## orthorhombic NaPd₄As₃ (sodium palladium arsenide) (Imm2)
r2SCAN results
average volume per atom: 17.8 Å³ per atom

## tetragonal Nb₁₄MoPd intermetallic (P4/mmm)
r2SCAN results
average volume per atom: 17.6 Å³ per atom

## MnSnSe4 (C2/m)
r2SCAN+rVV10 results
average volume per atom: 23.8 Å³ per atom

## Ti5CuZn4 (Pmma)
r2SCAN results
average volume per atom: 15.2 Å³ per atom

## orthorhombic Ag₂SrGeTe₄ (I222)
r2SCAN+rVV10 results
average volume per atom: 30.4 Å³ per atom

## trigonal LaMgNi₂As₂ (lanthanum magnesium nickel arsenide) (P3̄m1)
r2SCAN results
average volume per atom: 17.3 Å³ per atom

## CaPt4Zn8 (I4/mmm)
r2SCAN results
average volume per atom: 15.9 Å³ per atom

## hexagonal Hf₃NiZn₂Al₃ intermetallic (P6̄2m)
r2SCAN results
average volume per atom: 16.3 Å³ per atom